First-principles data

r²SCAN run on Co₂PtMn (space group #123) finished: density of electronic states g(E) within roughly 0.2 eV on either side of the Fermi level = 0.641 states/eV per atom, mean Fermi velocity ⟨vF⟩ = 4.663 10⁵ m/s, degree of spin polarisation around EF = -48.77 %, largest atomic spin magnetic moment = 3.597 μB
PBEsol run on AlTa₂HfC₄ (space group #1) finished: density of electronic states g(E) within roughly 0.4 eV on either side of the Fermi level = 0.183 states/eV per atom, total-energy difference E − E(ordered C2/m) = -4.570 meV atom⁻¹